DFT results

## H:Si₀.₅Ge₀.₅(100)-(2×1) with both atoms of every dimer singly H-terminated, Br atom (bonded to Ge of the surface) of reacted Br2 (split into Br (on Ge) and Br (on Si)), surface coverage 0.82 nm⁻²
HSE06 ΔSCF on r2SCAN+rVV10 geometries results
remark: its lab check passed, but had no case like this; one random arrangement of the alloy; other products may be lower
Br 3d5/2 XPS binding energy referred to the vacuum level of the surface before adsorption and calibrated to a single measured peak: 73.52 eV